GW (G0W0@HSE06) run on Ca2Ga2O5 in Ima2, no. 46, -1% equibiaxial strain in (001) finished: theoretical smallest direct gap = 5.017 eV
rVV10 run on Ti2Se3 in R-3m, no. 166, ε_[11-20] = +1%, uniaxial finished: DOS within ~0.2 eV of E_F = 1.072 states/eV per atom, total energy per atom referenced to zero strain = 0.395 meV/atom, stress along the uniaxial loading direction (positive for tension) = 0.817 GPa
r²SCAN-L run on BaCaMnO4 in I4mm, no. 107, ε_[001] = +1%, uniaxial finished: maximum atom-resolved spin moment = 2.573 Bohr magnetons
HSE06 hybrid DFT run on HfPtNi2Al4 in R3m, no. 160 finished: V/N = 14.6 Å³/atom
DFT (PBEsol) run on SrHOCl in P63mc, no. 186 (remark: doubtful) finished: hole effective mass (harmonic mean over directions) = 4.184 mₑ
vdW-DF-cx run on La2Pd2Ag in Cmmm, no. 65, -2% equibiaxial strain in (001) finished: DOS within ~0.2 eV of E_F = 0.697 states/eV per atom
DFT-LDA run on LiCa2AgCl6 in R3, no. 146, at 2 GPa finished: median of the energy distribution of optical transitions = 8.678 eV
TM run on NbCr2Se5S in Cm, +1% uniaxial strain along [010] finished: DOS within ~0.2 eV of E_F = 0.359 states/eV per atom, spin polarization around the Fermi energy = 39.36 %, maximum atom-resolved spin moment = 2.657 Bohr magnetons
HSE06+D3 run on PoBiBr in P3m1, no. 156, ε_[11-20] = +3%, uniaxial finished: theoretical energy gap = 1.15 eV
r²SCANh run on Rb2MgCdF6 in Fm-3m, no. 225, +2% biaxial strain in (001), no Poisson relaxation finished: theoretical energy gap = 6.73 eV
OFR2 run on Sn3P4 in P-43m, no. 215 finished: enthalpy of formation = 0.03 eV/atom
HSE06+D3 run on C16H16N2S4 in P-1, at 4 GPa finished: theoretical smallest direct gap = 2.683 eV
r2SCAN meta-GGA run on FrK2Ag3Sb2 in R-3m, no. 166 finished: theoretical smallest direct gap = 1.396 eV
HSE06 hybrid DFT run on SrPdIn in Pnma, no. 62 finished: enthalpy of formation = -0.76 eV/atom
DFT-LDA run on C14H12N2O4 in P-1, no. 2, at 3 GPa finished: hole effective mass (harmonic mean over directions) = 3.850 mₑ
r2SCAN meta-GGA run on CoNiMn2 in P-6m2, no. 187 finished: volumetric mass density = 9.240 g/cm³, ⟨d_NN⟩ = 2.417 Å, lattice parameter a = 2.440 Å, length of lattice vector c = 15.87 Å, average nearest-neighbor distance at the 12-coordinate Mn site = 2.436 Å